Simulation summary

Within GGA-PBE, Pt₄Si₃Ge (Pm) (remark: doubtful: it includes the strain energy of another functional's geometry) is found to have a formation enthalpy of -0.57 eV atom⁻¹.

A V_N⁰ center (site 2 of 6) in Ga₂InSc₃N₆ (Cm) (24-atom host supercell, chemical potentials taken from the elemental phases) was studied in GGA-PBE (remark: doubtful: it includes the strain energy of another functional's geometry), where its E_form equals 1.81 eV.

Ru₂VTa (P4/mmm) was studied in GGA-PBEsol, where its density of states N(E) averaged over approximately EF ± 0.2 eV equals 0.976 states/eV per atom and its avg. Fermi velocity vF equals 3.489 10⁵ m/s.

Within GGA-PBE, the (001) surface of FeAsS (P21/c) (8.0 Å film) (remark: doubtful) is found to have a work function of 4.86 eV.

The (001) surface of zirconium germanate (I4₁/a) (film thickness 5.3 Å) was studied in GGA-PBEsol, where its ionisation energy equals 7.41 eV.

Within r²SCAN, a Pb_Al center (next to 4 As) in Al₄PAs₃ (Pmm2) (x_Pb = 6.25%) is found to have a cell parameter a of 4.007 Å, a cell length b of 8.030 Å, a c-axis length of 5.670 Å, an average distance from the dopant site to its 4 nearest neighbors of 2.754 Å and a lattice volume change on a per-atom basis of 2.531 %.

rutile GeO2 (P42/mnm) was studied in r²SCAN, where its cell parameter a equals 4.411 Å and its c-axis length equals 2.870 Å. As measured, it has a = 4.403, c = 2.865 Å (rutile).

Within LDA, WNbS₃Se (P3m1) (ε_biaxial = +2%, strain plane (0001)) (remark: doubtful) is found to have a density of states N(E) averaged over approximately EF ± 0.4 eV of 0.376 states/eV per atom.

A sheet of MoS2 was studied in GGA-PBEsol, where its conduction band minimum below the vacuum level equals 4.18 eV.

Within GGA-PBE, a neutral Sc-on-In antisite in Sc2Ni2In (P4/mbm) (30-atom cell) (remark: doubtful: the average over energy may be far from the value at the Fermi level itself, and can even change the other way) is found to have a density of states N(E) averaged over approximately EF ± 0.4 eV of 0.736 states/eV per atom.

Within LDA, the (112̄0) surface of CaSr₂F₆ (P3̄m1) (film thickness 7.9 Å) is found to have an E_surf of 0.69 J m⁻².

Within GGA-PBEsol, Ru₃Cu (Pm3̄m) is found to have a formation enthalpy of 0.39 eV atom⁻¹.

Within GGA-PBEsol, the (112̄0) surface of GaAl₂P₂As (P3m1) (film thickness 5.9 Å) is found to have an ionisation energy of 5.48 eV.

A W_Mo center (site 1 of 3) in MoTiN₂ (P6̄) (substituted fraction x = 1/9) was studied in PET-OMAD-S (machine-learned potential), where its energy of substitution equals 0.17 eV.

Within r2SCAN+D4, a sheet of Sb2SeTe2 (R-3m) (1 layer) (remark: doubtful) is found to have a conduction band minimum below the vacuum level of 4.02 eV.

The (010) surface of WTaGe₂Si₂ (Amm2) (film thickness 4.6 Å) was studied in GGA-PBEsol, where its E_surf equals 2.02 J m⁻².

Al₇Cu (P2/m) was studied in GGA-PBE, where its density of states N(E) averaged over approximately EF ± 0.4 eV equals 0.388 states/eV per atom.

A 2D slab of NbTaAl₂Te₈ was studied in LDA, where its density of states N(E) averaged over approximately EF ± 0.4 eV equals 0.398 states/eV per atom.

Within HSE06@PBE, a 2D slab of gallium selenide is found to have a conduction band minimum below the vacuum level of 3.34 eV.

Within r²SCAN, Mo₂NbTi (Imm2) is found to have a formation enthalpy of -0.13 eV atom⁻¹.

Within HSE, a 2D slab of PbSn₃S₂Se₂ (remark: doubtful: the step to a band edge, which was taken from another method's bands, may not hold here) is found to have an ionisation energy of 4.71 eV.

Within GGA-PBE, an Ag_Se⁰ center in Ag₄SSe (Amm2) (24-atom host supercell, chemical potentials taken from the elemental phases) is found to have an E_form of 2.01 eV.

The (010) surface of Pb5S3Se2 (Immm) (6.1 Å film) was studied in GGA-PBE, where its conduction band minimum below the vacuum level equals 3.02 eV.

Sn₂InAu (P4/mmm) was studied in PET-OMat-S (machine-learned potential) (remark: without LO-TO splitting), where its highest optical phonon frequency at Γ equals 108 1/cm.